Relaxed structures from a DFT study of these cases:
- B on Si's site with added H near the interface of nitrided SiO2 on the polar faces of 4H-SiC
- B on Si's site near the interface of nitrided SiO2 on the polar faces of 4H-SiC

They can include metastable forms and reference structures, such as a clean host or a free molecule. Learned potentials proposed many of the starting structures, and made any amorphous part.

A periodic cell (BC83H4N13O62Si121), relaxed in HSE06:
284
Lattice="11.0972 0 0 -0.4268 11.089 0 -0.4669 -0.38 26.8402" pbc="T T T"
C 7.987 0.705 0.556
C 2.028 2.065 0.731
C 3.285 7.296 0.703
C 0.202 7.949 0.692
C 10.127 2.944 0.818
C 6.334 6.523 0.766
N 5.004 1.382 0.945
C 1.212 5.064 0.882
N 8.37 8.79 0.908
N 5.403 9.57 0.889
N 10.541 10.974 0.916
N 7.092 3.613 0.992
N 4.192 4.29 0.995
N 9.244 5.829 1.029
N 2.448 10.253 0.96
Si 9.727 1.138 1.324
Si 5.023 7.859 1.304
Si 1.989 8.554 1.344
Si 10.042 9.291 1.311
Si 7.101 10.011 1.272
Si 1.575 0.328 1.374
Si 6.68 1.907 1.366
Si 3.758 2.594 1.381
Si 0.763 3.337 1.441
Si 2.944 5.522 1.442
Si 8.043 7.081 1.422
Si 4.137 10.762 1.381
Si 8.772 4.141 1.451
Si 5.84 4.783 1.454
Si -0.164 6.254 1.483
C 9.678 1.138 3.224
C 4.989 7.778 3.215
C 1.989 8.5 3.238
C 10.121 9.242 3.22
C 7.125 10.034 3.198
C 1.575 0.383 3.26
C 6.707 1.861 3.255
C 3.711 2.598 3.272
C 0.743 3.34 3.304
C 8.827 4.093 3.315
C 5.853 4.835 3.318
C 2.88 5.57 3.308
C -0.124 6.293 3.331
C 7.974 7.062 3.294
C 4.14 10.737 3.263
Si 6.274 0.145 3.889
Si 3.286 0.875 3.896
Si 0.295 1.61 3.887
Si 8.403 2.358 3.899
Si 5.425 3.095 3.909
Si 2.451 3.835 3.922
Si 10.543 4.566 3.931
Si 7.552 5.334 3.935
Si 4.579 6.069 3.919
Si 1.587 6.791 3.918
Si 9.685 7.542 3.915
Si 6.694 8.304 3.873
Si 3.705 9.01 3.873
Si 0.717 9.741 3.876
Si 8.834 10.491 3.854
C 6.273 0.143 5.787
C 3.289 0.88 5.783
C 0.293 1.614 5.772
C 8.406 2.356 5.789
C 5.43 3.099 5.796
C 2.444 3.84 5.803
C 10.543 4.574 5.807
C 7.551 5.331 5.814
C 4.575 6.069 5.804
C 1.583 6.794 5.805
C 9.682 7.54 5.799
C 6.689 8.289 5.779
C 3.706 9.009 5.778
C 0.721 9.737 5.767
C 8.831 10.484 5.758
Si 1.577 0.374 6.372
Si 9.685 1.115 6.389
Si 6.703 1.864 6.421
Si 3.725 2.605 6.409
Si 0.73 3.34 6.403
Si 8.828 4.089 6.41
Si 5.846 4.829 6.43
Si 2.871 5.569 6.423
Si -0.132 6.308 6.415
Si 7.973 7.057 6.425
Si 4.988 7.791 6.425
Si 2.002 8.518 6.419
Si 10.112 9.261 6.407
Si 7.123 10.004 6.412
Si 4.138 10.736 6.41
C 1.58 0.37 8.235
C 9.685 1.111 8.265
C 6.703 1.867 8.311
C 3.73 2.609 8.287
C 0.73 3.342 8.281
C 8.822 4.095 8.281
C 5.839 4.828 8.318
C 2.871 5.57 8.302
C -0.137 6.312 8.291
C 7.975 7.054 8.318
C 4.984 7.787 8.316
C 1.999 8.517 8.315
C 10.114 9.264 8.299
C 7.12 10.002 8.307
C 4.136 10.736 8.305
Si -0.118 -0.099 8.9
Si 7.988 0.635 8.938
Si 4.993 1.373 8.941
Si 2.028 2.083 8.855
Si 10.089 2.844 8.861
Si 7.125 3.599 8.937
Si 1.158 5.094 8.895
Si 9.262 5.812 8.933
Si 6.264 6.556 8.949
Si 0.287 8.027 8.948
Si 8.409 8.783 8.944
Si 2.424 10.244 8.922
Si 4.134 4.33 8.955
Si 3.279 7.29 8.962
Si 5.41 9.505 8.954
C 2.01 1.944 10.722
C 10.081 2.844 10.709
C 0.018 -0.059 10.809
C 8.018 0.639 10.834
C 4.997 1.374 10.836
C 7.132 3.605 10.828
C 1.159 5.076 10.757
C 9.264 5.809 10.831
C 6.263 6.557 10.843
C 8.427 8.809 10.838
C 2.325 10.327 10.843
B 1.59 0.386 10.92
C 4.117 4.313 10.864
C 3.256 7.302 10.87
C 0.273 8.013 10.853
C 5.381 9.508 10.857
Si 0.735 3.277 11.147
Si 9.77 1.147 11.427
Si 6.711 1.877 11.439
Si 8.861 4.07 11.43
Si 7.99 7.065 11.434
Si 3.668 2.556 11.467
Si 5.848 4.822 11.476
Si 2.829 5.55 11.491
Si -0.124 6.27 11.481
Si 4.969 7.768 11.497
Si 1.949 8.552 11.486
Si 10.162 9.316 11.469
Si 7.111 10.016 11.456
Si 4.083 10.76 11.466
H 1.56 0.396 12.762
C 0.745 3.291 12.878
C 9.742 1.175 13.33
C 6.684 1.891 13.308
C 8.902 4.056 13.344
C 7.994 7.068 13.298
C 7.106 10.02 13.341
C 3.672 2.601 13.394
C 5.896 4.837 13.385
C 2.817 5.51 13.424
C -0.133 6.258 13.428
C 4.958 7.732 13.419
C 1.948 8.51 13.385
C 10.125 9.327 13.393
C 4.109 10.727 13.374
Si 6.253 0.171 13.947
C 1.569 0.434 13.868
Si 8.413 2.36 13.91
Si 2.204 3.745 13.891
Si -0.373 4.394 13.874
Si 7.659 5.336 13.911
Si 3.668 8.989 13.943
Si 8.809 10.561 13.939
Si 0.335 1.871 13.993
Si 5.421 3.133 13.988
Si 9.675 7.589 13.952
Si 6.693 8.273 13.966
Si 3.348 0.903 14.119
Si 4.545 5.968 14.051
Si 1.556 6.735 14.081
Si 0.703 9.727 14.175
C 0.705 3.37 15.197
H 6.712 8.268 15.446
O 7.944 5.449 15.526
O 8.42 2.193 15.55
O 3.466 8.92 15.566
O 8.581 10.741 15.577
N 6.337 0.425 15.691
O 3.706 0.994 15.719
O 4.544 5.678 15.69
N 9.509 7.759 15.671
N 5.413 3.125 15.751
N 1.616 6.76 15.867
N 0.731 9.369 15.891
Si 7.959 0.761 16.184
Si 5.133 1.498 16.326
H 0.676 3.384 16.284
Si 2.132 8.386 16.317
Si 8.981 6.303 16.423
Si 5.017 4.506 16.73
O 10.341 5.42 16.705
Si -0.631 8.729 16.74
Si 0.596 6.219 17.187
O 6.115 5.187 17.717
O 8.222 6.763 17.743
O 7.948 0.877 17.763
O 3.925 3.927 17.826
O 0.01 7.632 17.757
O 2.607 8.346 17.837
O 5.005 1.565 17.943
O 9.757 9.654 17.86
Si 6.88 6.353 18.526
O 1.149 5.619 18.615
O 5.972 7.683 18.694
O 0.298 0.631 18.807
Si 4.021 2.592 18.754
O 2.557 1.937 18.917
Si 10.017 10.468 19.226
Si 7.633 0.392 19.262
O 6.046 10.342 19.304
O 2.069 10.379 19.346
Si 2.48 8.818 19.36
Si 1.744 0.71 19.537
Si 5.548 8.847 19.736
O 9.014 -0.222 19.788
O 7.443 5.814 19.932
Si 0.682 6.354 20.028
O 3.96 8.777 19.991
O 7.403 1.731 20.13
O 10.143 6.201 20.131
O 1.441 7.809 20.098
O 4.59 2.82 20.239
O -0.375 9.823 20.573
Si 8.803 5.509 20.753
O 8.918 3.881 20.851
O 1.449 0.861 21.136
O 6.237 8.471 21.139
Si 7.907 2.705 21.332
O 1.185 5.644 21.402
Si 5.118 2.623 21.749
Si 0.222 10.701 21.823
O 6.539 3.387 21.889
O 5.432 1.084 22.167
O 8.564 6.108 22.225
O 7.641 10.409 22.168
O 8.628 1.838 22.496
Si 6.628 9.21 22.502
O 10.545 0.103 22.762
O 3.992 3.127 22.773
O 1.264 9.939 22.802
Si 8.984 0.342 23.003
Si 1.288 5.775 23.003
O 5.343 9.825 23.251
O 7.341 8.148 23.44
Si 5.294 0.243 23.542
O 1.836 4.37 23.549
Si 7.73 6.597 23.495
O 2.333 6.918 23.457
O 6.397 5.701 23.689
O -0.097 6.114 23.752
O 3.738 0.214 23.89
Si 3.187 3.669 24.05
Si 2.038 10.369 24.165
O 8.637 0.027 24.57
O 4.578 7.323 24.68
O 6.154 0.869 24.783
O 4.193 4.691 24.793
Si 5.288 5.873 24.84
O 8.639 6.534 24.809
Si 2.984 7.527 24.794
O 2.551 9.057 24.928
O 1.516 0.147 25.134
O 2.65 2.545 25.082
Si 10.125 6.052 25.109
O -0.048 2.174 25.232
O 8.278 2.37 25.366
Si 7.612 0.869 25.519
O 9.979 4.475 25.49
Si 1.429 1.664 25.695
Si 9.737 2.917 25.843
O 2.542 6.721 26.139
O -0.299 7.144 26.14
O 6.103 5.889 26.226
H 0.785 4.691 26.634

A periodic cell (BC83H4N13O62Si121, charge -1, net moment 1 μB), relaxed in HSE06:
284
Lattice="11.0972 0 0 -0.4268 11.089 0 -0.4669 -0.38 26.8402" pbc="T T T"
C 7.989 0.703 0.55
C 2.03 2.064 0.724
C 3.288 7.294 0.7
C 0.204 7.948 0.689
C 10.13 2.942 0.813
C 6.335 6.523 0.762
N 5.006 1.38 0.936
C 1.214 5.063 0.875
N 8.372 8.787 0.899
N 5.406 9.567 0.881
N 2.45 10.251 0.95
N 10.543 10.972 0.906
N 7.094 3.613 0.984
N 4.194 4.288 0.985
N 9.247 5.827 1.021
Si 9.729 1.134 1.323
Si 5.026 7.858 1.307
Si 1.992 8.553 1.344
Si 10.043 9.29 1.31
Si 7.103 10.008 1.272
Si 1.576 0.325 1.371
Si 6.681 1.906 1.364
Si 3.76 2.594 1.38
Si 0.766 3.337 1.44
Si 8.774 4.14 1.45
Si 2.946 5.519 1.44
Si 8.044 7.08 1.42
Si 4.139 10.76 1.379
Si 5.841 4.782 1.451
Si -0.162 6.253 1.481
C 1.577 0.382 3.25
C 9.68 1.136 3.218
C 6.709 1.859 3.247
C 4.991 7.777 3.212
C 1.992 8.499 3.232
C 10.122 9.241 3.213
C 7.127 10.032 3.192
C 3.713 2.597 3.265
C 0.746 3.339 3.298
C 8.829 4.092 3.309
C 5.854 4.834 3.311
C 2.882 5.568 3.302
C -0.121 6.291 3.325
C 7.975 7.061 3.288
C 4.141 10.735 3.256
Si 6.276 0.144 3.887
Si 3.288 0.874 3.894
Si 0.297 1.609 3.886
Si 8.405 2.356 3.898
Si 5.428 3.093 3.907
Si 2.453 3.833 3.92
Si 10.545 4.565 3.931
Si 7.555 5.333 3.934
Si 4.581 6.067 3.918
Si 1.589 6.789 3.917
Si 9.687 7.54 3.914
Si 6.697 8.303 3.873
Si 3.707 9.009 3.874
Si 0.72 9.74 3.875
Si 8.836 10.489 3.853
C 6.277 0.141 5.78
C 3.292 0.877 5.775
C 0.297 1.611 5.765
C 8.408 2.354 5.782
C 5.434 3.098 5.788
C 2.447 3.837 5.798
C 10.546 4.573 5.802
C 7.554 5.329 5.81
C 4.578 6.067 5.801
C 1.586 6.791 5.798
C 9.684 7.537 5.793
C 6.692 8.286 5.776
C 3.708 9.008 5.774
C 0.724 9.737 5.76
C 8.834 10.482 5.753
Si 1.581 0.373 6.374
Si 9.69 1.116 6.39
Si 6.705 1.862 6.421
Si 3.73 2.599 6.408
Si 0.731 3.335 6.404
Si 8.831 4.086 6.41
Si 5.849 4.827 6.429
Si 2.872 5.566 6.422
Si -0.129 6.307 6.415
Si 7.976 7.055 6.425
Si 4.99 7.79 6.425
Si 2 8.516 6.42
Si 10.119 9.258 6.408
Si 7.127 10.003 6.412
Si 4.14 10.738 6.412
C 1.583 0.367 8.233
C 9.689 1.111 8.259
C 6.706 1.864 8.31
C 3.736 2.606 8.279
C 0.731 3.338 8.275
C 8.823 4.094 8.28
C 5.84 4.826 8.316
C 2.872 5.568 8.3
C -0.135 6.309 8.29
C 7.977 7.053 8.316
C 4.986 7.786 8.314
C 1.997 8.515 8.308
C 10.118 9.26 8.292
C 7.122 10 8.304
C 4.137 10.737 8.299
Si -0.114 -0.102 8.913
Si 7.994 0.633 8.937
Si 4.993 1.369 8.938
Si 2.032 2.078 8.862
Si 10.094 2.84 8.859
Si 7.127 3.596 8.935
Si 1.159 5.087 8.894
Si 9.264 5.81 8.931
Si 6.265 6.555 8.947
Si 0.289 8.027 8.945
Si 8.415 8.785 8.944
Si 2.424 10.242 8.938
Si 4.133 4.324 8.953
Si 3.276 7.293 8.962
Si 5.407 9.508 8.954
C 2.015 1.952 10.719
C 10.086 2.837 10.708
C 0.007 -0.065 10.807
C 8.016 0.638 10.833
C 4.993 1.37 10.837
C 7.133 3.602 10.827
C 1.159 5.073 10.757
C 9.265 5.807 10.829
C 6.263 6.555 10.842
C 8.427 8.804 10.838
C 2.333 10.316 10.841
C 4.12 4.311 10.863
C 3.256 7.297 10.868
C 0.276 8.016 10.853
C 5.385 9.507 10.857
B 1.589 0.379 10.966
Si 0.745 3.267 11.149
Si 9.773 1.134 11.428
Si 6.707 1.872 11.436
Si 8.866 4.064 11.426
Si 7.992 7.064 11.431
Si 3.657 2.553 11.466
Si 5.848 4.819 11.471
Si 2.83 5.547 11.486
Si -0.121 6.273 11.475
Si 4.967 7.769 11.493
Si 1.958 8.558 11.485
Si 10.16 9.325 11.469
Si 7.114 10.015 11.453
Si 4.074 10.749 11.469
H 1.562 0.405 12.781
C 0.743 3.285 12.882
C 9.744 1.178 13.335
C 6.685 1.889 13.308
C 8.902 4.056 13.342
C 7.996 7.066 13.298
C 7.108 10.019 13.343
C 3.672 2.598 13.401
C 5.896 4.835 13.384
C 2.817 5.509 13.424
C -0.134 6.255 13.425
C 4.959 7.731 13.417
C 1.945 8.508 13.391
C 10.128 9.322 13.399
C 4.109 10.73 13.384
Si 6.252 0.169 13.945
C 1.566 0.435 13.906
Si 8.415 2.359 13.906
Si 2.203 3.744 13.89
Si -0.373 4.391 13.871
Si 7.658 5.333 13.906
Si 9.679 7.587 13.949
Si 3.666 8.988 13.937
Si 8.814 10.561 13.934
Si 0.338 1.867 14.002
Si 5.419 3.129 13.982
Si 4.545 5.968 14.044
Si 6.693 8.272 13.962
Si 3.343 0.9 14.131
Si 1.554 6.733 14.075
Si 0.704 9.73 14.18
C 0.704 3.378 15.2
H 6.713 8.264 15.444
O 7.94 5.444 15.527
O 8.42 2.196 15.551
O 3.471 8.907 15.567
O 8.585 10.738 15.578
N 6.343 0.422 15.694
O 3.712 0.994 15.735
O 4.547 5.678 15.689
N 9.514 7.749 15.674
N 5.42 3.125 15.752
N 1.613 6.75 15.87
N 0.734 9.361 15.904
Si 7.965 0.76 16.177
Si 5.142 1.497 16.324
H 0.68 3.397 16.287
Si 2.133 8.376 16.312
Si 8.98 6.296 16.419
Si 5.017 4.503 16.722
O 10.334 5.41 16.72
Si -0.627 8.717 16.741
Si 0.594 6.211 17.184
O 6.11 5.183 17.723
O 8.221 6.756 17.743
O 7.958 0.875 17.761
O 3.924 3.926 17.823
O 0.009 7.621 17.768
O 2.611 8.334 17.836
O 5.019 1.567 17.947
O 9.754 9.639 17.866
Si 6.879 6.349 18.52
O 1.149 5.611 18.616
Si 4.027 2.59 18.746
O 5.974 7.681 18.693
O 0.302 0.622 18.801
O 2.564 1.93 18.915
Si 10.018 10.462 19.221
Si 7.639 0.392 19.254
O 6.054 10.34 19.305
O 2.073 10.372 19.348
Si 2.483 8.811 19.354
Si 1.749 0.704 19.529
Si 5.552 8.845 19.733
O 9.021 -0.215 19.79
O 7.44 5.813 19.932
Si 0.681 6.352 20.021
O 3.964 8.776 19.99
O 7.403 1.73 20.126
O 10.141 6.201 20.131
O 1.446 7.804 20.101
O 4.59 2.823 20.236
O -0.375 9.819 20.571
Si 8.801 5.509 20.75
O 8.918 3.881 20.85
O 1.449 0.859 21.129
O 6.239 8.468 21.137
Si 7.907 2.703 21.327
O 1.181 5.641 21.398
Si 5.117 2.622 21.743
Si 0.222 10.7 21.818
O 6.54 3.385 21.886
O 5.433 1.083 22.16
O 8.564 6.108 22.222
O 7.645 10.405 22.165
O 8.628 1.835 22.491
Si 6.63 9.207 22.499
O 10.546 0.104 22.757
O 3.991 3.125 22.768
O 1.265 9.939 22.796
Si 8.985 0.34 23
Si 1.284 5.774 22.999
O 5.345 9.825 23.245
O 7.341 8.145 23.438
Si 5.297 0.244 23.537
O 1.836 4.37 23.542
Si 7.731 6.594 23.494
O 2.325 6.92 23.452
O 6.398 5.698 23.684
O -0.101 6.11 23.748
O 3.74 0.215 23.881
Si 3.186 3.667 24.045
Si 2.04 10.37 24.159
O 8.636 0.023 24.565
O 4.577 7.321 24.654
O 6.158 0.87 24.775
O 4.194 4.69 24.783
Si 5.287 5.873 24.834
O 8.64 6.532 24.806
Si 2.984 7.526 24.788
O 2.556 9.058 24.918
O 1.516 0.148 25.123
O 2.649 2.542 25.072
Si 10.125 6.048 25.11
O -0.046 2.172 25.224
O 8.282 2.365 25.357
Si 7.614 0.866 25.521
O 9.977 4.471 25.479
Si 1.428 1.663 25.695
Si 9.739 2.913 25.842
O 2.552 6.721 26.132
O -0.297 7.143 26.133
O 6.098 5.899 26.218
H 0.788 4.691 26.627

A periodic cell (BC83H4N13O62Si121, charge -2), relaxed in HSE06:
284
Lattice="11.0972 0 0 -0.4268 11.089 0 -0.4669 -0.38 26.8402" pbc="T T T"
C 7.985 0.704 0.549
C 2.026 2.065 0.727
C 3.288 7.296 0.704
C 0.201 7.949 0.698
C 10.126 2.942 0.818
C 6.331 6.523 0.767
N 5 1.384 0.938
C 1.211 5.065 0.875
N 8.37 8.787 0.899
N 5.404 9.567 0.878
N 10.541 10.97 0.905
N 7.09 3.615 0.986
N 4.192 4.29 0.983
N 9.242 5.829 1.022
N 2.444 10.255 0.95
Si 9.725 1.133 1.33
Si 5.026 7.86 1.316
Si 10.035 9.295 1.316
Si 7.102 10.01 1.279
Si 1.568 0.328 1.373
Si 6.681 1.904 1.37
Si 3.755 2.599 1.383
Si 0.764 3.338 1.447
Si 2.943 5.519 1.444
Si 8.039 7.084 1.423
Si 1.993 8.555 1.35
Si 4.14 10.76 1.385
Si 8.772 4.136 1.458
Si 5.836 4.785 1.454
Si -0.165 6.249 1.489
C 9.679 1.136 3.226
C 4.99 7.779 3.22
C 1.991 8.5 3.235
C 10.119 9.242 3.217
C 7.125 10.034 3.2
C 1.575 0.384 3.252
C 6.709 1.859 3.251
C 3.711 2.599 3.268
C 0.744 3.34 3.305
C 8.826 4.094 3.315
C 5.85 4.836 3.313
C 2.878 5.57 3.307
C -0.123 6.293 3.33
C 7.972 7.062 3.29
C 4.139 10.736 3.259
Si 6.274 0.145 3.885
Si 3.291 0.873 3.896
Si 0.296 1.608 3.885
Si 8.404 2.357 3.895
Si 5.431 3.091 3.909
Si 2.453 3.834 3.917
Si 10.543 4.566 3.929
Si 7.555 5.332 3.937
Si 4.579 6.069 3.916
Si 1.587 6.792 3.916
Si 9.687 7.538 3.917
Si 6.696 8.305 3.872
Si 3.707 9.011 3.872
Si 0.721 9.738 3.877
Si 8.835 10.491 3.851
C 6.286 0.138 5.783
C 3.3 0.875 5.779
C 0.307 1.606 5.769
C 8.417 2.35 5.786
C 5.443 3.096 5.791
C 2.455 3.834 5.801
C 10.553 4.569 5.806
C 7.56 5.326 5.814
C 4.584 6.063 5.803
C 1.593 6.787 5.801
C 9.689 7.533 5.797
C 6.7 8.282 5.779
C 3.715 9.005 5.778
C 0.731 9.734 5.764
C 8.842 10.478 5.757
Si 1.589 0.37 6.373
Si 9.698 1.112 6.389
Si 6.712 1.859 6.42
Si 3.737 2.596 6.407
Si 0.738 3.331 6.403
Si 8.837 4.082 6.409
Si 5.855 4.824 6.429
Si 2.878 5.563 6.421
Si -0.124 6.305 6.414
Si 7.981 7.051 6.425
Si 4.997 7.787 6.424
Si 2.005 8.513 6.42
Si 10.126 9.255 6.408
Si 7.134 10 6.41
Si 4.147 10.736 6.411
C 1.586 0.366 8.239
C 9.693 1.109 8.265
C 6.71 1.862 8.313
C 3.738 2.605 8.285
C 0.734 3.336 8.281
C 8.825 4.092 8.284
C 5.843 4.825 8.321
C 2.875 5.567 8.303
C -0.132 6.307 8.294
C 7.98 7.052 8.321
C 4.989 7.784 8.317
C 1.999 8.513 8.312
C 10.12 9.26 8.299
C 7.123 9.998 8.307
C 4.14 10.735 8.304
Si -0.112 -0.104 8.913
Si 7.996 0.63 8.937
Si 4.996 1.368 8.938
Si 2.035 2.077 8.862
Si 10.096 2.839 8.859
Si 7.129 3.594 8.935
Si 1.162 5.086 8.895
Si 9.266 5.809 8.931
Si 6.267 6.554 8.949
Si 0.292 8.026 8.944
Si 8.416 8.784 8.946
Si 2.428 10.239 8.935
Si 4.135 4.324 8.955
Si 3.28 7.292 8.962
Si 5.41 9.506 8.955
C 2.015 1.946 10.726
C 10.087 2.836 10.712
C 0.013 -0.065 10.814
C 8.017 0.637 10.835
C 4.993 1.369 10.84
C 7.133 3.602 10.83
C 1.161 5.072 10.761
C 9.266 5.806 10.832
C 6.263 6.556 10.848
C 8.428 8.804 10.843
C 2.329 10.32 10.845
B 1.59 0.378 10.942
C 4.12 4.31 10.867
C 3.256 7.296 10.87
C 0.277 8.016 10.856
C 5.386 9.507 10.86
Si 0.745 3.268 11.15
Si 9.772 1.133 11.43
Si 6.71 1.871 11.435
Si 8.867 4.063 11.426
Si 7.992 7.063 11.431
Si 3.661 2.553 11.466
Si 5.848 4.82 11.471
Si 2.831 5.547 11.486
Si -0.119 6.271 11.475
Si 4.965 7.771 11.495
Si 1.962 8.556 11.487
Si 10.16 9.324 11.47
Si 7.115 10.015 11.454
Si 4.076 10.745 11.471
H 1.563 0.4 12.785
C 0.746 3.282 12.885
C 9.747 1.177 13.339
C 6.688 1.887 13.31
C 8.904 4.055 13.345
C 7.999 7.064 13.303
C 7.109 10.017 13.348
C 3.676 2.596 13.404
C 5.899 4.832 13.388
C 2.819 5.506 13.429
C -0.131 6.251 13.427
C 4.962 7.728 13.422
C 1.945 8.504 13.396
C 10.131 9.319 13.403
C 4.112 10.73 13.387
Si 6.252 0.168 13.943
C 1.57 0.431 13.901
Si 8.418 2.359 13.903
Si 2.206 3.742 13.891
Si -0.371 4.389 13.868
Si 7.661 5.331 13.908
Si 9.684 7.584 13.948
Si 3.668 8.986 13.931
Si 8.816 10.559 13.931
Si 0.338 1.866 14.004
Si 5.423 3.125 13.981
Si 4.548 5.967 14.043
Si 6.695 8.27 13.964
Si 3.35 0.899 14.13
Si 1.555 6.731 14.073
Si 0.706 9.725 14.18
C 0.706 3.376 15.203
H 6.717 8.261 15.446
O 7.94 5.441 15.532
O 8.42 2.196 15.551
O 3.474 8.904 15.566
O 8.587 10.737 15.58
N 6.344 0.419 15.697
O 3.708 0.991 15.739
O 4.549 5.678 15.693
N 9.519 7.746 15.677
N 5.42 3.122 15.754
N 1.612 6.749 15.873
N 0.738 9.364 15.91
Si 7.966 0.759 16.173
Si 5.141 1.494 16.321
H 0.679 3.396 16.29
Si 2.136 8.374 16.309
Si 8.98 6.296 16.42
Si 5.018 4.501 16.72
O 10.332 5.41 16.732
Si -0.623 8.717 16.741
Si 0.594 6.212 17.186
O 6.107 5.181 17.727
O 8.217 6.759 17.742
O 7.962 0.877 17.758
O 3.924 3.925 17.823
O 0.01 7.622 17.773
O 2.614 8.332 17.836
O 5.018 1.564 17.946
O 9.755 9.638 17.866
Si 6.876 6.351 18.518
O 1.148 5.612 18.621
Si 4.025 2.588 18.743
O 5.968 7.682 18.691
O 0.296 0.626 18.8
O 2.56 1.929 18.907
Si 7.637 0.394 19.249
Si 10.015 10.463 19.22
O 6.05 10.342 19.297
O 2.066 10.373 19.34
Si 2.48 8.812 19.35
Si 1.744 0.705 19.525
Si 5.549 8.849 19.73
O 9.015 -0.219 19.787
O 7.436 5.819 19.932
Si 0.676 6.356 20.024
O 3.961 8.783 19.989
O 7.401 1.732 20.12
O 10.135 6.206 20.129
O 1.444 7.808 20.101
O 4.582 2.819 20.234
O -0.376 9.824 20.571
O 8.911 3.883 20.843
Si 8.796 5.512 20.751
O 1.447 0.864 21.123
O 6.239 8.475 21.132
Si 7.901 2.705 21.324
O 1.17 5.648 21.401
Si 5.111 2.623 21.743
Si 0.22 10.707 21.819
O 6.533 3.39 21.876
O 5.435 1.086 22.156
O 8.558 6.106 22.223
O 7.647 10.407 22.162
O 8.621 1.837 22.485
Si 6.63 9.211 22.498
O 10.541 0.114 22.75
O 3.984 3.125 22.763
O 1.264 9.947 22.792
Si 8.979 0.345 23.006
Si 1.273 5.78 23.006
O 5.343 9.829 23.238
O 7.339 8.144 23.43
Si 5.298 0.248 23.538
O 1.834 4.375 23.534
Si 7.728 6.592 23.5
O 2.308 6.931 23.451
O 6.395 5.696 23.683
O -0.113 6.108 23.751
O 3.739 0.222 23.868
Si 3.179 3.668 24.046
Si 2.04 10.379 24.158
O 8.629 0.023 24.564
O 4.569 7.32 24.621
O 6.161 0.874 24.768
O 4.191 4.691 24.774
Si 5.281 5.878 24.833
O 8.637 6.536 24.807
Si 2.98 7.532 24.786
O 2.562 9.067 24.908
O 1.513 0.156 25.113
O 2.64 2.542 25.065
Si 10.12 6.048 25.124
O -0.05 2.174 25.224
O 8.284 2.364 25.351
Si 7.613 0.868 25.534
O 9.97 4.468 25.474
Si 1.423 1.665 25.705
Si 9.737 2.912 25.854
O 2.557 6.729 26.129
O -0.3 7.145 26.136
O 6.083 5.917 26.215
H 0.784 4.693 26.627
